First-principles data

At the r2SCAN meta-GGA level, MoSi$_{2}$Zr (space group Pmm2, no. 25) shows a cell volume per atom of 16.5 Å³/atom. According to MACE-MPA-0 (machine-learned potential), NiSi$_{2}$Zr$_{2}$ (space group Immm, no. 71) (remark: without LO-TO splitting) has a top zone-centre optical mode of 329 1/cm. At the DFT (PBEsol) level, yttrium niobate (space group I4$_{1}$/amd, no. 141) (+1.5% shear strain between [100] and [001]) (remark: without LO-TO splitting) shows a top zone-centre optical mode of 896 1/cm. In the lab, unstrained YNbO4 (M fergusonite (monoclinic), C2/c) shows a highest zone-centre phonon of 832 cm⁻¹ (Raman-active modes only, Raman spectroscopy). According to DFT (PBEsol), Ga4AlAs3Sb2 (space group R3m) (+1.2% biaxial strain in the (10-10) plane) has a wavenumber of the lowest-lying optical phonon at the Brillouin zone centre (negative if imaginary) of 36.29 1/cm. According to r²SCAN+SOC, Ga$_{5}$P$_{4}$Sb (space group R3m, no. 160) has an E$_{f}$ of -0.41 eV/atom. According to r2SCAN meta-GGA, BiLaRb$_{2}$S$_{3}$Te (space group Pm, no. 6) has a cell volume per atom of 32.6 Å³/atom. According to DFT (PBEsol), C$_{3}$WZr$_{5}$ (space group P3m1, no. 156) (remark: without LO-TO splitting) has a top zone-centre optical mode of 599 1/cm. At the r²SCAN+D4+SOC level, Al$_{3}$GaP$_{2}$Sb$_{2}$ (space group P$\bar{4}$m2, no. 115) (-1% uniaxial strain along [001]) shows a cell volume per atom of 24.2 Å³/atom. According to SevenNet-0 (machine-learned potential), HfN$_{3}$NbTi (space group I4mm, no. 107) (at 4.5 GPa) has a cell volume per atom of 10.8 Å³/atom. At the r2SCAN meta-GGA level, CuHgZr$_{2}$ (space group P4/mmm, no. 123) shows a wavenumber of the lowest-lying optical phonon at the Brillouin zone centre (negative if imaginary) of 77.20 1/cm. At the r2SCAN meta-GGA level, LuSbSe (space group I4/mmm, no. 139) (on the lattice of ScSbSe) shows a calculated energy band gap of 0.00 eV. According to PET-OMAD-S (machine-learned potential), CLu$_{3}$Mg (space group Pm$\bar{3}$m, no. 221) (remark: without LO-TO splitting) has a top zone-centre optical mode of 367 1/cm.